{"formula": "Zr2Pt", "sg": "Immm", "xc": "PET-OMat-S (machine-learned potential)", "ΘD (elastic) [K]": 266.6}